BPdPt (space group P212121) / DFT-r2SCAN / formation energy: -0.32 eV per atom
Ge2NiO6 (001) (space group Pnma), nonmagnetic calculation / DFT-r2SCAN / ionization potential: 7.96 eV
Al2B4C4Ta3Ti5 (space group P63/mmc) / DFT-r2SCAN / states at Fermi level: 0.21 per eV per atom
vanadium pentoxide (space group P-3m1), nonmagnetic calculation / DFT-r2SCAN / formation energy: -2.42 eV per atom [experimental value: V2O5 (Pmmn): formation enthalpy = -373 kcal/mol (298 K)]